DFT results

NbTaAl$_{2}$O$_{8}$ (No. 8), +3.6% (001) biaxial strain; DFT-PBEsol; a-axis length 12.59 Å; b 3.911 Å; length of lattice vector c 6.357 Å; volumetric mass density 5.092 g/cm³; mean nearest-neighbour distance 1.875 Å; shortest Ta nearest-neighbour distance 1.812 Å
Sc$_{5}$GaN$_{6}$ (No. 187); PET-OMat-S (machine-learned potential); G$_{VRH}$ 70.29 GPa; E$_{VRH}$ 183.5 GPa; polycrystalline Poisson's ratio ν (Hill average) 0.305; longitudinal sound speed in the polycrystalline material 7.969 km/s; transverse wave speed c$_{T}$ in a polycrystalline solid 4.221 km/s; θ$_{D}$ from elastic constants 593.1 K